Calculated properties

Compound & Symmetry & Case & Functional & Remark & Result \\
\hline
bare β-Si$_{3}$N$_{4}$ (10$\bar{1}$0) surface & - & surface N atom (bonded to 3 Si; 2.0 Å below the adsorbate-free surface's top heavy atom; one of 2 alike) beside reacted SiCl4 (split into Cl2Si (on N) and 2 × Cl (on Si)), adsorbed at an areal density of 0.76/nm² & r2SCAN ΔSCF on r2SCAN+rVV10 geometries & its lab check passed, but had no case like this; other products may be lower & N 1s core-level binding energy (CLBE, from the surface's pre-adsorption vacuum level, aligned to one measured peak) 403.41 eV; N 1s core-level shift with respect to the substrate line -0.10 eV; initial-state component of the N 1s binding energy shift with respect to the substrate line 0.07 eV; final-state contribution to the N 1s core-level shift relative to the substrate peak -0.17 eV \\
vacancy-compensated Sr-doped Pca2₁ ZrO$_{2}$, Sr on 6.25% of cation sites and vacancies on 3.12% of O sites & - & epitaxial constraint: polar phase (001), biaxial strain +2%, orientation of lowest energy for this phase, 1 SQS, Zr$_{30}$Sr$_{2}$O$_{62}$ & HSE06 on r2SCAN+rVV10 geometries & not checked against measurements & highest occupied state relative to that of the polar Pca2_1 film (anion alignment) -0.03 eV; CBM relative to the polar Pca21 film's CBM, anion-aligned 0.06 eV \\
clean (001) face of ZrO$_{2}$ in the monoclinic phase & - & etch step *ZrF + HF(g) → *ZrF-F + H (on 1 O), where F is shared with Zr (HF splitting its H-F bond; once the site has reacted with 1 HF), computational cell spanning 1.07 nm² in the surface plane & r2SCAN+rVV10 & not checked against measurements; no saddle was found; the barrier from the intact adsorbed state is unknown; the surface is metastable, as it has a lower form & reaction barrier relative to the initial structure of the pathway 0.00 eV \\
bilayer of SnSSe (S-Sn-Se from the bottom) on GaSe midway between AbbA BaC and AbbA CbA stacking & - & stacking order: bottom → top, anions: uppercase, in-plane lattices: strained to match & optB86b-vdW & not checked against measurements & potential step ΔV (upper minus lower vacuum) 195.0 mV \\
ordered Hf$_{0.5}$Zr$_{0.5}$O$_{2}$ & Pc, no. 7 & Mg-Sr pair (MgHf–SrHf), polar orthorhombic phase, Hf and Zr in alternate (001) planes, charge -1, spin 1/2, about C1 symmetry, nucleus: Hf with 7 O at 2.05 to 2.27 Å, 4.56 Å from the atom with the most spin & PBEsol on HSE06 geometries & this charge is never the stable one; the isotropic part lacks core polarization & A$_{iso}$(¹⁷⁷Hf) 1.34 MHz; dipolar ¹⁷⁷Hf hyperfine coupling constant T (A∥ = a$_{iso}$ + 2T) 0.42 MHz \\
rutile GeO$_{2}$ & - & Ge-site Ag (AgGe), charge -1, spin 1, about D2h symmetry, nucleus: O with 2 Ge at 1.82 to 1.84 Å and 1 Ag at 2.06 Å, 2.06 Å from the atom with the most spin, mean of 4 alike & r2SCAN on HSE06 geometries & - & ¹⁷O NQCC 8.01 MHz; Voronoi atomic spin population ρ 0.172 electrons \\
ordered Mg$_{0.125}$Zn$_{0.875}$Se & F$\bar{4}$3m, no. 216 & Zn-site La (LaZn), alloy with ordered site occupancy, 4b crystallographic site with 4 adjacent selenium atoms, 2.47 Å away on average & DD-RSH-CAM & - & closest lanthanum–selenium distance, charge state +1 2.79 Å; Δr(La) from the lattice site, q = +1 0.63 Å \\
AlP & F$\bar{4}$3m, no. 216 & (100) cleavage, cleaved between atomic layers 1.37 Å apart, one surface Al-terminated and the other P-terminated & DFT (r2SCAN) & - & maximum local magnetic moment at a rigid opening of 1.9 Å 0.14 μ_B; maximum local magnetic moment at a rigid opening of 2.6 Å 0.20 μ_B; maximum local magnetic moment at a rigid opening of 3.6 Å 0.22 μ_B \\
Ru(0001) (clean) & - & band of the torsion of CH3 bonded to three Ru (mixed with the rock of CH3 bonded to three Ru; 3 modes per cell) at the reacting site after the step AlMe2* → AlMe* + Me* (earlier: AlMe3 monomer dissociates at its bond to Me), cell covering 1.0 square nanometres & DFT (PBEsol) & such values missed their lab check in r2SCAN+rVV10; one Me had left the Al atom beforehand, which the equation doesn't show; the product may have lower forms & intensity-weighted centroid of the harmonic frequencies 496 cm^-1 \\
diamond-cubic Ge & Fd-3m & Ag on Ge's site, at the measured lattice, charge -2, spin 1/2, about Cs symmetry, nucleus: Ge with 3 Ge at 2.43 to 2.45 Å and 1 Ag at 2.48 Å, with the most spin & PBEsol on HSE06 geometries & probably depends on the cell's size; sensitive to the k-mesh & Voronoi atomic spin population ρ 0.157 electrons \\
α-cristobalite SiO2(101) with 4.9 single silanols per nm² & - & band of the bend of OH bonded to Si (mixed with the C-C stretch of CH3 bonded to C; the lower in wavenumber of 2 such; 2 modes per cell) at the reacting site after the step O-SiMe3* + SiH2(NEt2)2 → O-SiH2(NEt2)* + SiMe3(NEt2) (earlier: SiMe3(NMe2) binds at O-H and loses NMe2 as HNMe2), 1.6 nm² cell & r2SCAN+rVV10 & the product may have lower forms & weight of the assigned motion in the band 40 % \\
(2×1)-reconstructed Si(100) surface with each dimer atom capped by a single H & - & band of the Hf-O stretch of O bonded to C and Hf (one mode per cell) at the reacting site after the step Si-H* + Hf(MeCp)2Me(OMe) → Si-Hf(MeCp)2(OMe)* + CH4, cell covering 1.2 square nanometres & DFT (PBEsol) & the product may have lower forms & mean internuclear distance r of the bonds taking part in the stretch 1.928 Å \\
F on N's site with added H near the interface of Si3N4 on the polar faces of GaN & - & 6.1 Å into the GaN from interface 1, the Ga face, (0001), of GaN against Si3N4 & TASK & one site in one model; a metastable level in HSE06; the same calculation in HSE06 missed its lab check & energy of the +3/+2 transition level relative to the valence-band edge of GaN 2.31 eV; energy of the +2/+1 transition level relative to the valence-band edge of GaN 0.06 eV \\
a Ga dangling bond (backed by two As and one O) near the interface of Al2O3 on cation-terminated In0.5Ga0.5As(001) & - & 0.5 Å into the In0.5Ga0.5As from interface 2, the lower cation-terminated (001) face of In0.5Ga0.5As against Al2O3, total charge 0, reaction: Ga• + H2S → Ga-SH + H & DFT (r2SCAN) & one path at one site in one model; the released atom ends up bonded, not free; the end is hardly a minimum; only H's modes are counted; not checked against measurements & zero-point energy correction to the forward activation energy, with hydrogen -0.161 eV; zero-point energy of the transition state minus that of the reactant state, with deuterium -0.114 eV; zero-point energy correction to the reverse barrier for hydrogen -0.029 eV; ΔZPE of the reverse barrier with deuterium -0.021 eV; reaction-energy shift from zero-point motion for ¹H -0.131 eV; ZPE correction to ΔE$_{rxn}$ with D in place of H -0.093 eV \\
vapor-phase ligand metathesis of TiH$_{3}$F with SiH$_{4}$ giving TiH$_{4}$ and SiH$_{3}$F & - & - & ωB97M-V//ωB97X-D3(BJ) & not checked against measurements; the saddle lies below the separated products & enthalpy barrier at 298 K with respect to the free reactants on the singlet potential energy surface 94.5 kJ mol⁻¹ \\
amorphous In-Zn oxide (In:Zn = 1:1) & - & O atom (bonded to 1 In and 3 Zn; to 1 In and 2 Zn without the defect; 3.02 Å from the defect) at an O vacancy (charge 0; the missing O was bonded to 1 In and 3 Zn; nearest metals In at 1.5 Å, Zn at 1.9 Å, Zn at 2.2 Å, Zn at 2.9 Å and Zn at 3.3 Å) & HSE06 on r2SCAN geometries & such values missed their lab check; a learned potential made the glass & ¹⁷O quadrupolar coupling constant C_Q -3.44 MHz \\